r2SCAN+rVV10 gives Ru(EtCp)2 adsorbed on Ru(0001), with a full layer of H in fcc hollows (coverage 0.99 per nm², intact) a Q$_{Bader}$(adsorbate), net of 0.06 e and a work function change upon adsorption of -0.58 eV. r2SCAN+rVV10 gives SiPh(OMe)3 adsorbed on amorphous SiO2 with 4.1 F per nm² (coverage 0.69 per nm², intact) (remark: one small patch, and a learned potential made the glass; the surface is metastable, as it has a lower form) a Q$_{Bader}$(adsorbate), net of 0.04 e and an adsorbate-induced shift of the vacuum level of -0.35 eV. rev-vdW-DF2 predicts that Mo((CH3)3CN)2(N(CH3)2)2 adsorbed on Mo(110) precovered with 3.4 C2H5 per nm² (1.75 nm² cell) (remark: the layer rearranges into a higher form than its reference, and a lower one may exist) has an adsorbate net charge from Bader charge analysis of -1.64 e, an adsorption-induced work function change of -0.26 eV and a highest harmonic vibrational frequency of the adsorbate of 3139 cm-1. rev-vdW-DF2 gives IrF adsorbed on Ir(211) an adsorbate net charge from Bader charge analysis of -0.16 e, an adsorption-induced work function shift Δφ for a surface area of 1.09 nm² per adsorbate of 0.36 eV and a highest harmonic vibrational frequency of the adsorbate of 599 cm-1. r2SCAN+rVV10 predicts that acetylacetone (enol) adsorbed on TiN(111), with a full layer of NH in the places of the next N (coverage 1.08 per nm², intact) (remark: an idealized termination) has a Q$_{Bader}$(adsorbate), net of -0.03 e and a work function change upon adsorption of 0.06 eV. rev-vdW-DF2 predicts that CH$_{2}$C(O)CHCO_ads on rhodium (111) has an adsorbate net charge from Bader charge analysis of -0.81 e, an adsorption-induced work function shift Δφ for a surface area of 1.01 nm² per adsorbate of -0.18 eV and a highest harmonic vibrational frequency of the adsorbate of 3102 cm-1. r2SCAN+rVV10 predicts that the SiBr$_{4}$/α-Al$_{2}$O$_{3}$(0001) adsorption system, bare surface (coverage 0.73 per nm², intact) (remark: at best metastable, as a reacted form is lower in r2SCAN+rVV10) has a Q$_{Bader}$(adsorbate), net of 0.02 e and an adsorbate-induced shift of the vacuum level of -0.61 eV.